DFT results

We ran r²SCAN on AgBi<sub>2</sub>Se<sub>3</sub>F (space group #11) and found that its electrons per atom (filled shells, Ag 4d) is 9.9, its band centre from the valence band top (filled shells, Ag 4d) is -3.47 eV, its electrons per atom (filled shells, Bi 6s) is 2.0, its band centre from the valence band top (filled shells, Bi 6s) is -10.38 eV, its electrons per atom (filled shells, Bi 6p) is 1.8 and its band centre from the valence band top (filled shells, Bi 6p) is -3.62 eV. We ran r²SCAN on BaMg<sub>2</sub>Ge<sub>2</sub> (space group #129) and found that its electrons per atom (filled shells, Ba 5p) is 6.0, its band centre from the Fermi level (filled shells, Ba 5p) is -13.49 eV, its electrons per atom (filled shells, Ge 4s) is 1.7, its band centre from the Fermi level (filled shells, Ge 4s) is -7.96 eV, its electrons per atom (filled shells, Ge 4p) is 4.0 and its band centre from the Fermi level (filled shells, Ge 4p) is -1.77 eV. When ScNiGe2 (space group R-3m) is calculated with r²SCAN, the electrons per atom (filled shells, Sc 3d) is 2.0, the band centre from the Fermi level (filled shells, Sc 3d) is -2.38 eV, the electrons per atom (filled shells, Ni 3d) is 8.9, the band centre from the Fermi level (filled shells, Ni 3d) is -2.46 eV, the electrons per atom (filled shells, Ge 4s) is 1.4 and the band centre from the Fermi level (filled shells, Ge 4s) is -9.33 eV. We ran r²SCAN on LaRh<sub>2</sub>SbAs (space group #129) and found that its electrons per atom (filled shells, La 5d) is 2.2, its band centre from the Fermi level (filled shells, La 5d) is -2.63 eV, its electrons per atom (filled shells, La 4f) is 0.2, its band centre from the Fermi level (filled shells, La 4f) is -1.91 eV, its electrons per atom (filled shells, Rh 4d) is 8.4 and its band centre from the Fermi level (filled shells, Rh 4d) is -2.77 eV. When U<sub>2</sub>PH<sub>2</sub>Se (space group #164) is calculated with r²SCAN, the electrons per atom (filled shells, U 6d) is 2.4, the electrons per atom (filled shells, U 5f) is 3.0, the band centre from the Fermi level (filled shells, U 5f) is -0.90 eV, the electrons per atom (filled shells, P 3p) is 3.5, the band centre from the Fermi level (filled shells, P 3p) is -2.75 eV and the electrons per atom (filled shells, H 1s) is 1.0. When Sr<sub>2</sub>Pt<sub>4</sub>Zn<sub>3</sub>Ge (space group #115) is calculated with r²SCAN, the electrons per atom (filled shells, Pt 5d) is 9.3, the band centre from the Fermi level (filled shells, Pt 5d) is -3.26 eV, the electrons per atom (filled shells, Zn 3d) is 10, the band centre from the Fermi level (filled shells, Zn 3d) is -7.26 eV, the electrons per atom (filled shells, Ge 4s) is 1.6 and the band centre from the Fermi level (filled shells, Ge 4s) is -8.89 eV. We ran r²SCAN on Nb<sub>8</sub>C<sub>2</sub>N (space group #12) and found that its electrons per atom (filled shells, Nb 4d) is 4.0, its band centre from the Fermi level (filled shells, Nb 4d) is -2.45 eV, its electrons per atom (filled shells, C 2p) is 3.2, its band centre from the Fermi level (filled shells, C 2p) is -4.18 eV, its electrons per atom (filled shells, N 2p) is 4.0 and its band centre from the Fermi level (filled shells, N 2p) is -5.96 eV. When PtCuZn2 (space group P4/mmm) is calculated with r²SCAN, the electrons per atom (filled shells, Pt 5d) is 9.4, the band centre from the Fermi level (filled shells, Pt 5d) is -3.75 eV, the electrons per atom (filled shells, Cu 3d) is 9.8, the band centre from the Fermi level (filled shells, Cu 3d) is -3.28 eV, the electrons per atom (filled shells, Zn 3d) is 10 and the band centre from the Fermi level (filled shells, Zn 3d) is -7.81 eV. We ran r²SCAN on TaNi4Al3 (space group R-3m) and found that its electrons per atom (filled shells, Ta 5d) is 4.1, its band centre from the Fermi level (filled shells, Ta 5d) is -3.39 eV, its electrons per atom (filled shells, Ni 3d) is 8.9, its band centre from the Fermi level (filled shells, Ni 3d) is -2.52 eV, its electrons per atom (filled shells, Al 3p) is 2.5 and its band centre from the Fermi level (filled shells, Al 3p) is -4.32 eV. We ran r²SCAN on Sc<sub>2</sub>Pt<sub>2</sub>Al<sub>3</sub>Si (space group #8) and found that its electrons per atom (filled shells, Sc 3d) is 1.9, its band centre from the Fermi level (filled shells, Sc 3d) is -2.33 eV, its electrons per atom (filled shells, Pt 5d) is 9.0, its band centre from the Fermi level (filled shells, Pt 5d) is -4.58 eV, its electrons per atom (filled shells, Al 3p) is 2.4 and its band centre from the Fermi level (filled shells, Al 3p) is -3.67 eV. When SrCuAuGe<sub>2</sub> (space group #119) is calculated with r²SCAN, the electrons per atom (filled shells, Ge 4p) is 3.4 and the band centre from the Fermi level (filled shells, Ge 4p) is -3.07 eV. When La3C2Br3 (space group C2221) is calculated with r²SCAN+rVV10, the electrons per atom (filled shells, La 5d) is 1.8, the band centre from the Fermi level (filled shells, La 5d) is -3.54 eV, the electrons per atom (filled shells, La 4f) is 0.2, the band centre from the Fermi level (filled shells, La 4f) is -2.68 eV, the electrons per atom (filled shells, C 2p) is 3.0 and the band centre from the Fermi level (filled shells, C 2p) is -3.89 eV.